crystal & case & functional & remark & IAO atomic charge of silicon in the electronic ground state [e] \\
\hline
nitrided SiO₂ on the 4H-SiC{0001} faces & Si atom (bonded to 4 O at 1.62 to 1.63 Å; 5.5 Å into the amorphous SiO2 from the interface at the C face (000-1) of 4H-SiC) in a stack & HSE06 & one small model of the interface & 1.84 \\
structural model 3 of SiO₂ on (001)-oriented Si & Si atom (bonded to 1 H at 1.50 Å and 4 O at 1.68 to 1.76 Å; bonded to the added H; 3.2 Å into the amorphous SiO2 from the interface) at interstitial H (charge -1; 4.5 Å into the amorphous SiO2 from the interface) in a stack & HSE06 & one small model of the interface & 1.53 \\
Al-doped HfO₂/SiO₂ dielectric stack on the (001) surface of silicon & Si atom (bonded to 4 O at 1.60 to 1.68 Å; 1.4 Å into the amorphous SiO2 from the SiO2/HfO2 interface nearest the channel's lower face) in a stack & HSE06 & one small model of the interface & 1.80 \\
SiO2 on relaxed Si0.75Ge0.25(001) & Si atom (bonded to 3 Si at 2.35 to 2.38 Å and 1 Ge at 2.42 Å; 1.9 Å into the Si0.75Ge0.25 from the interface) in a stack & HSE06 & one small model of the interface; the alloy is an ordered stand-in & -0.03 \\
Si₃N₄/Si(111) interface & Si atom (bonded to 1 N at 1.77 Å and 3 Si at 2.35 to 2.41 Å; 0.6 Å into the Si from the interface) in a stack & HSE06 & one small model of the interface & 0.44 \\